{"compound": "tetragonal GaInN₅Sc₃", "space_group": "I4mm, no. 107", "method": "PET-OMAD-S (machine-learned potential)", "volume [Å³/atom]": 11.2}